Simulation summary

1. Au2InSb in P-1: PET-OMat-S (machine-learned potential) G_VRH 16.05 GPa, Young's modulus (Voigt–Reuss–Hill average) 44.53 GPa, highest Γ-point phonon frequency of the simulation cell 132.6 cm^-1, relative energy vs. Pm ordering -4.059 meV/atom, Voigt-Reuss-Hill Poisson ratio ν_VRH 0.387, longitudinal wave speed cL in a polycrystal 2.758 km s⁻¹
2. PbHgTe2 in C2/m: SevenNet-0 (machine-learned potential) G_VRH 10.52 GPa, Young's modulus (Voigt–Reuss–Hill average) 27.34 GPa, Voigt-Reuss-Hill Poisson ratio ν_VRH 0.299, longitudinal wave speed cL in a polycrystal 2.146 km s⁻¹, speed of sound (shear waves, polycrystal) 1.149 km s⁻¹, Debye temperature from elastic constants 117.3 K
3. ZrTiTa₂N₄ in Pmm2: PET-OMAD-S (machine-learned potential) G_VRH 154.0 GPa, Young's modulus (Voigt–Reuss–Hill average) 389.3 GPa, Voigt-Reuss-Hill Poisson ratio ν_VRH 0.264, longitudinal wave speed cL in a polycrystal 6.597 km s⁻¹, speed of sound (shear waves, polycrystal) 3.736 km s⁻¹, Debye temperature from elastic constants 565.2 K
4. CdGa₂ in I4/mmm: r2SCAN G_VRH 6.68 GPa, Young's modulus (Voigt–Reuss–Hill average) 19.29 GPa, elastic stiffness coefficient c11 64.90 GPa, elastic stiffness coefficient c12 57.98 GPa, elastic stiffness coefficient c13 45.95 GPa, elastic stiffness coefficient c33 80.71 GPa
5. TiTaCo₄Ni₂ in Pmm2: PET-OMat-S (machine-learned potential) G_VRH 110.5 GPa, Young's modulus (Voigt–Reuss–Hill average) 282.2 GPa, Voigt-Reuss-Hill Poisson ratio ν_VRH 0.278, longitudinal wave speed cL in a polycrystal 5.922 km s⁻¹, speed of sound (shear waves, polycrystal) 3.287 km s⁻¹, Debye temperature from elastic constants 478.6 K
6. Mo₂Co₃Al in P6₃/mmc: PET-OMat-S (machine-learned potential) G_VRH 121.0 GPa, Young's modulus (Voigt–Reuss–Hill average) 306.5 GPa, relative energy E_rel (reference: Cmmm structure) -62.44 meV/atom, Voigt-Reuss-Hill Poisson ratio ν_VRH 0.266, longitudinal wave speed cL in a polycrystal 6.567 km s⁻¹, speed of sound (shear waves, polycrystal) 3.706 km s⁻¹
7. Rb₂SeBr₆ in Fm-3m, constrained to the Rb₂SeCl₆ lattice: PET-MAD-S 1.6 (machine-learned potential) G_VRH 15.13 GPa, Young's modulus (Voigt–Reuss–Hill average) 39.83 GPa, elastic stiffness coefficient c11 48.34 GPa, elastic stiffness coefficient c12 30.05 GPa, elastic stiffness coefficient c44 21.20 GPa, Voigt-Reuss-Hill Poisson ratio ν_VRH 0.316
8. SbAs₇O₁₂ in P1: SevenNet-0+D3(BJ) (machine-learned potential) G_VRH 11.07 GPa, Young's modulus (Voigt–Reuss–Hill average) 27.17 GPa, Voigt-Reuss-Hill Poisson ratio ν_VRH 0.227